N,N'-dimethylacetamidinate adlayer on the (111) surface of copper, 0.9 nm² cell, Me-amd: N,N'-dimethylacetamidinate | r2SCAN+rVV10//rev-vdW-DF2 (remark: not checked against measurements) | integral formation energy per adsorbate at 1.1 nm⁻² coverage, vs. CH4(g), NH3(g) and H2(g) 4.06 eV | integral formation energy per adsorbate at 2.2 nm⁻² coverage, vs. CH4(g), NH3(g) and H2(g) 4.05 eV | integral formation energy per adsorbate at 3.3 nm⁻² coverage, vs. CH4(g), NH3(g) and H2(g) 4.20 eV | integral formation energy per adsorbate at 4.4 nm⁻² coverage, vs. CH4(g), NH3(g) and H2(g) 4.72 eV
adlayer of EtCp on Al-terminated RuAl(100), 1.61 nm² cell | optB88-vdW//rev-vdW-DF2 (remark: not checked against measurements) | E_f per adsorbate at 0.6 nm⁻² (average, referenced to CH4(g) and H2(g)) 5.67 eV | E_f per adsorbate at 1.2 nm⁻² (average, referenced to CH4(g) and H2(g)) 5.63 eV | E_f per adsorbate at 1.9 nm⁻² (average, referenced to CH4(g) and H2(g)) 5.59 eV | E_f per adsorbate at 2.5 nm⁻² (average, referenced to CH4(g) and H2(g)) 5.56 eV | E_f per adsorbate at 3.1 nm⁻² (average, referenced to CH4(g) and H2(g)) 5.78 eV | E_f per adsorbate at 4.3 nm⁻² (average, referenced to CH4(g) and H2(g)) 6.25 eV
an adlayer of atomic Si on Ru(10-11), 0.93 nm² cell | rev-vdW-DF2 | E_f per adsorbate at 17.3 nm⁻² (average, referenced to SiH4(g) and H2(g)) -1.13 eV | E_f per adsorbate at 19.4 nm⁻² (average, referenced to SiH4(g) and H2(g)) -1.00 eV
an adlayer of NH2 on Ru/Si-terminated CsCl-type RuSi(110), 0.97 nm² cell | optB88-vdW//rev-vdW-DF2 (remark: not checked against measurements) | E_f per adsorbate at 1.0 nm⁻² (average, referenced to NH3(g) and H2(g)) -0.35 eV | E_f per adsorbate at 4.1 nm⁻² (average, referenced to NH3(g) and H2(g)) -0.30 eV | E_f per adsorbate at 6.2 nm⁻² (average, referenced to NH3(g) and H2(g)) -0.21 eV | E_f per adsorbate at 8.2 nm⁻² (average, referenced to NH3(g) and H2(g)) -0.24 eV | E_f per adsorbate at 10.3 nm⁻² (average, referenced to NH3(g) and H2(g)) -0.11 eV | E_f per adsorbate at 12.3 nm⁻² (average, referenced to NH3(g) and H2(g)) -0.02 eV
adlayer of Me-amd on Al/Rh-terminated RhAl(110), 1.77 nm² cell, Me-amd: N,N'-dimethylacetamidinate | RPBE//rev-vdW-DF2 (remark: not checked against measurements) | integral formation energy per adsorbate at 4.0 nm⁻² coverage, vs. CH4(g), NH3(g) and H2(g) 6.32 eV
SiH/t-WSi2(112), Si-terminated surface, 1.24 nm² cell | r2SCAN+rVV10//rev-vdW-DF2 (remark: not checked against measurements) | E_f per adsorbate at 0.8 nm⁻² (average, referenced to SiH4(g) and H2(g)) -0.36 eV | E_f per adsorbate at 9.6 nm⁻² (average, referenced to SiH4(g) and H2(g)) -0.31 eV
acac overlayer on the (211) face of rhodium, 1.78 nm² cell, acac: acetylacetonate | r2SCAN+rVV10//rev-vdW-DF2 (remark: not checked against measurements; a forced packing, past saturation; the slab's lower magnetic state isn't used) | integral formation energy per adsorbate at 4.5 nm⁻² coverage, vs. CH4(g), H2O(g) and H2(g) 5.36 eV
Al adlayer on the Co(0001) surface, 0.85 nm² cell | RPBE//rev-vdW-DF2 (remark: not checked against measurements; lies above a mixture of thinner and denser layers in rev-vdW-DF2) | E_f per adsorbate at 4.7 nm⁻² (average, referenced to bulk Al) -0.31 eV | E_f per adsorbate at 7.1 nm⁻² (average, referenced to bulk Al) -0.47 eV | E_f per adsorbate at 16.5 nm⁻² (average, referenced to bulk Al) -0.31 eV
an adlayer of CH on Al-terminated Al3Ti(110), 1.4 nm² cell | optB88-vdW//rev-vdW-DF2 (remark: not checked against measurements; the surface itself rearranges) | E_f per adsorbate at 8.6 nm⁻² (average, referenced to CH4(g) and H2(g)) 1.42 eV
CH3C-covered Co/Si-terminated CoSi2(110), 1.21 nm² cell | r2SCAN+rVV10//rev-vdW-DF2 (remark: not checked against measurements; may be too high, as it was run without spin) | E_f per adsorbate at 0.8 nm⁻² (average, referenced to CH4(g) and H2(g)) 1.64 eV | E_f per adsorbate at 3.3 nm⁻² (average, referenced to CH4(g) and H2(g)) 1.90 eV | E_f per adsorbate at 4.9 nm⁻² (average, referenced to CH4(g) and H2(g)) 1.98 eV | E_f per adsorbate at 6.6 nm⁻² (average, referenced to CH4(g) and H2(g)) 2.02 eV
OH on Ni(111), 0.85 nm² cell | RPBE//rev-vdW-DF2 (remark: not checked against measurements) | E_f per adsorbate at 1.2 nm⁻² (average, referenced to H2O(g) and H2(g)) 0.16 eV | E_f per adsorbate at 4.7 nm⁻² (average, referenced to H2O(g) and H2(g)) 0.25 eV | E_f per adsorbate at 7.1 nm⁻² (average, referenced to H2O(g) and H2(g)) 0.26 eV | E_f per adsorbate at 9.4 nm⁻² (average, referenced to H2O(g) and H2(g)) 0.33 eV
an adlayer of atomic F on Al/Ni-terminated NiAl(110), 0.94 nm² cell | optB88-vdW//rev-vdW-DF2 (remark: not checked against measurements; the surface itself rearranges; at best metastable in rev-vdW-DF2; may be far too high, as forms that rebuild the surface were set aside) | average formation energy per adsorbed species at 16.0 per square nanometre, relative to F2 in the gas phase -3.93 eV
adlayer of NiCp on Ni-terminated δ-Ni2Si(100) (axes b < a < c), 1.57 nm² cell | optB88-vdW//rev-vdW-DF2 (remark: not checked against measurements) | average formation energy per adsorbed species at 5.7 per square nanometre, referred to solid nickel and the gases CH4 and H2 5.77 eV
SiH on Ir(111), 1.03 nm² cell | rev-vdW-DF2 | E_f per adsorbate at 1.0 nm⁻² (average, referenced to SiH4(g) and H2(g)) -2.11 eV | E_f per adsorbate at 3.9 nm⁻² (average, referenced to SiH4(g) and H2(g)) -2.03 eV | E_f per adsorbate at 5.8 nm⁻² (average, referenced to SiH4(g) and H2(g)) -1.94 eV | E_f per adsorbate at 7.8 nm⁻² (average, referenced to SiH4(g) and H2(g)) -1.86 eV | E_f per adsorbate at 9.7 nm⁻² (average, referenced to SiH4(g) and H2(g)) -1.66 eV | E_f per adsorbate at 10.7 nm⁻² (average, referenced to SiH4(g) and H2(g)) -1.53 eV
N overlayer of adatoms on Si-terminated TaSi2(10-12), 1.53 nm² cell | optB88-vdW//rev-vdW-DF2 (remark: not checked against measurements) | average formation energy per adsorbed species at 0.7 per square nanometre, relative to N2 in the gas phase -1.45 eV | average formation energy per adsorbed species at 2.0 per square nanometre, relative to N2 in the gas phase -1.41 eV
an adlayer of CN on Si-terminated MnP-type RhSi(011) (axes b < a < c), 1.58 nm² cell | r2SCAN+rVV10//rev-vdW-DF2 (remark: not checked against measurements; the surface itself rearranges; at best metastable in rev-vdW-DF2) | integral formation energy per adsorbate at 11.4 nm⁻² coverage, vs. CH4(g), NH3(g) and H2(g) 3.42 eV
adlayer of dmap on Ni/Si-terminated NiSi(010) (axes b < a < c), 1.16 nm² cell, dmap: 1-dimethylamino-2-propoxide | RPBE//rev-vdW-DF2 (remark: not checked against measurements) | ΔEf per adsorbate at θ = 0.9 nm⁻² (ref. CH4(g), H2O(g), NH3(g), H2(g)) 5.02 eV | ΔEf per adsorbate at θ = 1.7 nm⁻² (ref. CH4(g), H2O(g), NH3(g), H2(g)) 5.36 eV | ΔEf per adsorbate at θ = 2.6 nm⁻² (ref. CH4(g), H2O(g), NH3(g), H2(g)) 5.47 eV | ΔEf per adsorbate at θ = 3.5 nm⁻² (ref. CH4(g), H2O(g), NH3(g), H2(g)) 5.80 eV | ΔEf per adsorbate at θ = 4.3 nm⁻² (ref. CH4(g), H2O(g), NH3(g), H2(g)) 6.31 eV
Br overlayer of adatoms on Si-terminated Mo3Si(110), 1.35 nm² cell | rev-vdW-DF2 (remark: not checked against measurements) | average formation energy per adsorbed species at 0.7 per square nanometre, relative to Br2 in the gas phase -1.70 eV | average formation energy per adsorbed species at 3.0 per square nanometre, relative to Br2 in the gas phase -1.72 eV | average formation energy per adsorbed species at 4.4 per square nanometre, relative to Br2 in the gas phase -1.73 eV | average formation energy per adsorbed species at 5.9 per square nanometre, relative to Br2 in the gas phase -1.75 eV | average formation energy per adsorbed species at 7.4 per square nanometre, relative to Br2 in the gas phase -1.64 eV | average formation energy per adsorbed species at 8.9 per square nanometre, relative to Br2 in the gas phase -1.48 eV
atomic Zr adlayer on the Si-terminated ZrSi2(021) surface (c < a < b), 0.92 nm² cell | rev-vdW-DF2 (remark: not checked against measurements) | E_f per adsorbate at 1.1 nm⁻² (average, referenced to bulk Zr) -0.42 eV | E_f per adsorbate at 9.8 nm⁻² (average, referenced to bulk Zr) -0.27 eV
Mo/Si-terminated tetragonal MoSi2(110) surface with an adsorbed NH layer, 1.25 nm² cell | optB88-vdW//rev-vdW-DF2 (remark: not checked against measurements; the surface itself rearranges) | E_f per adsorbate at 11.2 nm⁻² (average, referenced to NH3(g) and H2(g)) -0.17 eV
an adlayer of atomic C on Al-terminated Al3Ta(110), 1.4 nm² cell | optB88-vdW//rev-vdW-DF2 (remark: not checked against measurements; the surface itself rearranges; lies above a mixture of thinner and denser layers in rev-vdW-DF2) | E_f per adsorbate at 2.2 nm⁻² (average, referenced to CH4(g) and H2(g)) 2.37 eV | E_f per adsorbate at 4.3 nm⁻² (average, referenced to CH4(g) and H2(g)) 2.21 eV | E_f per adsorbate at 6.5 nm⁻² (average, referenced to CH4(g) and H2(g)) 2.08 eV | E_f per adsorbate at 8.6 nm⁻² (average, referenced to CH4(g) and H2(g)) 2.00 eV
CH3CH(CH3)O adlayer on the Si-terminated C49-TiSi2(021) surface (a < c < b), 1.36 nm² cell | optB88-vdW//rev-vdW-DF2 (remark: not checked against measurements) | integral formation energy per adsorbate at 0.7 nm⁻² coverage, vs. CH4(g), H2O(g) and H2(g) 0.32 eV | integral formation energy per adsorbate at 1.5 nm⁻² coverage, vs. CH4(g), H2O(g) and H2(g) 0.35 eV | integral formation energy per adsorbate at 2.2 nm⁻² coverage, vs. CH4(g), H2O(g) and H2(g) 0.40 eV | integral formation energy per adsorbate at 2.9 nm⁻² coverage, vs. CH4(g), H2O(g) and H2(g) 0.50 eV | integral formation energy per adsorbate at 3.7 nm⁻² coverage, vs. CH4(g), H2O(g) and H2(g) 0.57 eV | integral formation energy per adsorbate at 4.4 nm⁻² coverage, vs. CH4(g), H2O(g) and H2(g) 0.71 eV
OH adlayer on the Al-terminated θ-CuAl2(001) surface, 1.46 nm² cell | rev-vdW-DF2 (remark: not checked against measurements; lies above a mixture of thinner and denser layers in rev-vdW-DF2) | E_f per adsorbate at 2.7 nm⁻² (average, referenced to H2O(g) and H2(g)) -1.52 eV
I adlayer on the W(110) surface, 1.14 nm² cell | r2SCAN+rVV10//rev-vdW-DF2 | average formation energy per adsorbed species at 6.1 per square nanometre, relative to I2 in the gas phase -2.53 eV | average formation energy per adsorbed species at 7.0 per square nanometre, relative to I2 in the gas phase -2.41 eV | average formation energy per adsorbed species at 7.9 per square nanometre, relative to I2 in the gas phase -2.17 eV